Calculated properties

With DD-r2SCAN, we obtain for interstitial Rh in monoclinic HfO2 (P21/c) (net spin 0 μB at charge +1 and 1 μB at charge 0) (remark: one charge is never the lowest (negative U); from an extrapolated curve; such barriers missed their lab check, and real ones can be far lower) a classical capture barrier from the configuration-coordinate curves (electron capture at charge +1) of 0.01 eV.